{"formula": "MnAu6Zn5", "sg": "P2/m", "xc": "DFT-r2SCAN", "average Bader volume of Mn [Å^3]": 11.0, "average Bader volume of Au [Å^3]": 20.2, "average Bader volume of Zn [Å^3]": 11.4}
{"formula": "Cr₄FeAgSe₈", "sg": "F4̄3m", "xc": "r2SCAN shifted to the HSE06 gap", "absorption coefficient at 589 nm from direct transitions [per μm]": 29, "photovoltaic efficiency limit of a 0.5 μm film from direct optical transitions [%]": 11.7}
{"formula": "AlRu₂B₂", "sg": "I4/mmm", "xc": "DFT-r2SCAN", "imaginary part of the interband dielectric function at 3 eV": 13, "imaginary part of the interband dielectric function at 5 eV": 12}
{"formula": "Pa₂MgBa₃O₉", "sg": "P3̄m1", "xc": "DFT-r2SCAN", "n(O 2p) per atom summed over filled states": 4.9, "band center ε_2p − E_VBM of occupied O states [eV]": -1.91}
{"formula": "RuAg₂Sr₂O₆", "sg": "C2/m", "xc": "DFT-r2SCAN", "crystal density [g cm⁻³]": 4.95}
{"formula": "Au₅HfMg₄", "sg": "P4/mmm", "xc": "DFT-r2SCAN", "atomic volume [A^3/atom]": 17.9}
{"formula": "Ba2Sr4Bi3O2", "sg": "I4/mmm", "xc": "r2SCAN+rVV10", "free-carrier plasma frequency [eV]": 1.81, "rms band velocity at the Fermi level [×10⁵ m/s]": 2.83, "bulk resistivity × electron mean free path [×10⁻¹⁶ Ω m²]": 49.1, "minimum unscreened plasma frequency [eV]": 0.75, "largest intraband plasma frequency [eV]": 2.15, "ρ0λ along the best axis [×10⁻¹⁶ Ω m²]": 34.7}
{"formula": "Pt₄Pd₃Cr", "sg": "I4/mmm", "xc": "DFT-r2SCAN", "incompressibility [GPa]": 220}
{"formula": "C₇H₁₄CuN₄S₂", "sg": "P2₁", "xc": "r2SCAN+rVV10", "effective electron mass at 8° to the a direction [m_e]": 28}
{"formula": "TiPtCuAu", "sg": "I-4m2", "xc": "DFT-r2SCAN", "formation energy per atom [eV/atom]": -0.51}
{"formula": "BiSn₃Pt₄Sr₂", "sg": "P4̄m2", "xc": "DFT-r2SCAN", "electric field gradient Vzz at Sr [×10²¹ V/m²]": -1.05, "asymmetry parameter of the electric field gradient at Sr": 0.88, "magnitude of the Sr quadrupole coupling constant [MHz]": 7.73, "highest ν_NQR(Sr) [MHz]": 1.20, "electric field gradient Vzz at Bi [×10²¹ V/m²]": -33.7, "asymmetry parameter of the electric field gradient at Bi": 0.00}
{"formula": "C₅H₄N₂O₅Sr", "sg": "P2₁/c", "xc": "r2SCAN+rVV10", "average Bader volume of Sr [Å^3]": 16.4, "average Bader volume of C [Å^3]": 7.0, "average Bader volume of O [Å^3]": 15.1, "average Bader volume of N [Å^3]": 13.0, "average Bader volume of H [Å^3]": 3.1}
{"formula": "BiPr₃Rb₄S₈", "sg": "R3̄m", "xc": "r2SCAN+rVV10 shifted to the HSE06 gap", "n(0)": 2.27, "ε∞": 5.15, "real refractive index (589 nm)": 2.40, "long-wavelength refractive-index anisotropy": 0.142, "optical birefringence at 589 nm": 0.186, "V-number": 12}
{"formula": "Ga₄PtNi₃", "sg": "R3", "xc": "DFT-r2SCAN", "formation energy per atom [eV/atom]": -0.46}
{"formula": "In₄CuRh₃", "sg": "I4/mmm", "xc": "DFT-r2SCAN", "Re εr at 633 nm wavelength": -2.1, "imaginary part of the dielectric function at 633 nm": 11}
{"formula": "HfPd2Ag", "sg": "P4/mmm", "xc": "DFT-r2SCAN", "formation energy per atom [eV/atom]": -0.57}